{"compound": "amorphous InGaZnO4", "system": "O vacancy (charge +1; the missing O was bonded to 1 In and 3 Zn; nearest metals Zn at 1.9 Å, Zn at 2.1 Å, In at 2.1 Å, Zn at 2.5 Å and Ga at 3.3 Å)", "method": "HSE06 on r2SCAN geometries", "remark": "not checked against measurements; a learned potential made the glass; it may ionize in a larger cell; this form is never the stable one in HSE06", "rms EPR linewidth ΔB_rms (whole pattern, In, Ga and H hyperfine structure) [mT]": 259.2, "standard deviation σ of the entire In, Ga and H hyperfine pattern in ESR after removing the nucleus with the largest contribution [mT]": 23.0, "spin participation ratio (as a fraction of a cell of about 170 atoms)": 0.059}